Calculated properties

Compound	Case	Method	Sn-O bond distance (bond to the leaving group) [angstrom]
second intermediate in the aqueous cleavage of the Sn-O bond of Sn(OH)3-OIn(OH)2(H2O) (a cluster model of an oxide of In, Ga, Zn or Sn, such as IGZO or ITO) by H3PO4	3 further explicit waters, etchant at 1 mol/L, a path on which the metal first binds the new group; at this point: with the bond whole and a new group other than water on the metal	B3LYP-D4/C-PCM	2.412
intermediate species in Sn–O bond rupture via H<sub>3</sub>PO<sub>4</sub> attack on Sn(OH)<sub>3</sub>-OSn(OH)<sub>3</sub> (a molecular model of SnO<sub>2</sub>) in aqueous medium	3 further explicit waters, etchant at 1 mol/L, a path on which the metal first binds the new group; at this point: with the bond whole and a new group other than water on the metal	B3LYP-D4/C-PCM	2.135